Calculated properties

## CoPdCu (space group No. 156)
PW91 results
density of states within about 0.2 eV of the Fermi level: 1.048 states/eV per atom
mean Fermi velocity: 3.116 10⁵ m/s
spin polarisation near the Fermi level: -66.17 %
largest spin moment on one atom: 1.809 μB

## hcp Ir (space group No. 194)
GGA-PBEsol results
density of states within about 0.2 eV of the Fermi level: 1.214 states/eV per atom
mean Fermi velocity: 5.162 10⁵ m/s

## LiTiO2 (space group I41/amd)
GGA-PBE results
density of states within about 0.2 eV of the Fermi level: 0.317 states/eV per atom

## α-ThSi2-type CaSi₂
revPBE results
density of states within about 0.2 eV of the Fermi level: 0.272 states/eV per atom

## IrPdGe2 (space group P21)
r²SCAN results
density of states within about 0.2 eV of the Fermi level: 0.494 states/eV per atom

## RuCoNi (space group No. 107)
GGA-PBE results
density of states within about 0.2 eV of the Fermi level: 1.410 states/eV per atom
mean Fermi velocity: 3.017 10⁵ m/s
spin polarisation near the Fermi level: -3.85 %
largest spin moment on one atom: 0.930 μB

## TaNb₂TiN₄ (space group No. 160)
GGA-PBE results
density of states within about 0.2 eV of the Fermi level: 0.454 states/eV per atom

## PbHgTe₂ (space group No. 166), at 2 GPa
optB88-vdW results
density of states within about 0.2 eV of the Fermi level: 0.362 states/eV per atom
mean Fermi velocity: 6.714 10⁵ m/s

## corundum V₂O₃, +3% shear strain between [0001] and [1-100]
LDA results
remark: doubtful
density of states within about 0.2 eV of the Fermi level: 0.429 states/eV per atom
spin polarisation near the Fermi level: 6.90 %

## In₂CN (space group No. 166)
GGA-PBE results
density of states within about 0.2 eV of the Fermi level: 0.362 states/eV per atom

## MnFePd₃Pt₃ (space group No. 38), on the lattice of MnFePd3Ni3
LDA results
density of states within about 0.2 eV of the Fermi level: 0.922 states/eV per atom
spin polarisation near the Fermi level: -7.38 %
largest spin moment on one atom: 3.350 μB

## MnNiP (space group No. 189), -1.6% biaxial strain in the (0001) plane
GGA-PBE results
density of states within about 0.2 eV of the Fermi level: 0.559 states/eV per atom
spin polarisation near the Fermi level: -53.92 %
largest spin moment on one atom: 2.258 μB
energy relative to the unstrained cell: 5.543 meV/atom
mean in-plane stress, positive in tension: -5.193 GPa